- alpha-aluminium oxide, vacancy–Y defect pair (VO–YAl), charge +1, spin 1/2, about C1 symmetry: PBEsol on HSE06 geometries net spin magnetization summed over all Al sites 0.47 electrons, net spin magnetization summed over all O sites 0.30 electrons, net spin magnetization summed over all Y sites 0.23 electrons
- wurtzite aluminium nitride, vacancy–Ca defect pair (VN–CaAl), charge -1, spin 1/2, about C1 symmetry: DD-PBE0 on HSE06 geometries net spin magnetization summed over all Al sites 0.61 electrons, net spin magnetization summed over all Ca sites 0.14 electrons, net spin magnetization summed over all N sites 0.25 electrons